Calculated properties

| Compound | Case | Functional | Mean density of states in a window of roughly ±0.4 eV centred on EF [states/eV per atom] |
|---|---|---|---|
| CsCl-type RuV | iridium on the vanadium site (Ir_{V}), substitution level 1/16 | PBEsol | 1.207 |